AlP (P42/mnm); r2SCAN+D3(BJ)-ATM (remark: without LO-TO splitting); maximum zone-center phonon frequency (no LO-TO splitting) 473 1/cm
monoclinic C₄SiGe₅ (Cm); r2SCAN meta-GGA (remark: without LO-TO splitting); maximum zone-center phonon frequency (no LO-TO splitting) 915 1/cm
tetragonal BaCrNiAs₂ (I4̄m2), +3.6% (100) biaxial strain; PET-OMat-S (machine-learned potential) (remark: without LO-TO splitting); maximum zone-center phonon frequency (no LO-TO splitting) 267 1/cm
rhombohedral Pb₃SnO₆ (R3̄); r2SCAN meta-GGA (remark: without LO-TO splitting); maximum zone-center phonon frequency (no LO-TO splitting) 667 1/cm
rhombohedral Cd₂Pb₂SnS₅ (R3m); GGA-PBEsol (remark: without LO-TO splitting); maximum zone-center phonon frequency (no LO-TO splitting) 247 1/cm
monoclinic C₂ZnN₂S₂ (P2₁/c); r2SCAN+D3(BJ) (remark: without LO-TO splitting); maximum zone-center phonon frequency (no LO-TO splitting) 2167 1/cm
tetragonal Ta₂Pd (P4/nmm), at p = 2 GPa; r2SCAN meta-GGA (remark: without LO-TO splitting); maximum zone-center phonon frequency (no LO-TO splitting) 194 1/cm
KLiSeO4 (F-43m); MACE-MPA-0+D3(BJ) (machine-learned potential) (remark: without LO-TO splitting); maximum zone-center phonon frequency (no LO-TO splitting) 882 1/cm
hexagonal BiTeF (P6₃mc); SevenNet-l3i5+D3(BJ) (machine-learned potential) (remark: without LO-TO splitting); maximum zone-center phonon frequency (no LO-TO splitting) 187 1/cm
trigonal In₂Ga₄PAs₅ (P3m1); SevenNet-l3i5+D3(BJ) (machine-learned potential) (remark: without LO-TO splitting); maximum zone-center phonon frequency (no LO-TO splitting) 334 1/cm
tetragonal Ti₅MoCo₄ (P4/mmm), +0.75% (110) biaxial strain; MACE-MPA-0 (machine-learned potential) (remark: without LO-TO splitting); maximum zone-center phonon frequency (no LO-TO splitting) 309 1/cm
tetragonal PbGeP₂ (I4̄2d); HSE06 hybrid DFT (remark: without LO-TO splitting); maximum zone-center phonon frequency (no LO-TO splitting) 389 1/cm
tetragonal BaCaIn₂Al₂Te₈ (P422), -3% (001) biaxial strain, out-of-plane dimension fixed; r2SCAN meta-GGA (remark: without LO-TO splitting); maximum zone-center phonon frequency (no LO-TO splitting) 326 1/cm
monoclinic Zn₂HgPI₃ (Pm); PET-OMAD-S (machine-learned potential) (remark: without LO-TO splitting); maximum zone-center phonon frequency (no LO-TO splitting) 377 1/cm
tetragonal WTi₂Pt (P4/mmm); PET-OMAD-S (machine-learned potential) (remark: without LO-TO splitting); maximum zone-center phonon frequency (no LO-TO splitting) 266 1/cm
trigonal SbB₃P₂As₂ (P3m1); HSE06 hybrid DFT (remark: without LO-TO splitting); maximum zone-center phonon frequency (no LO-TO splitting) 801 1/cm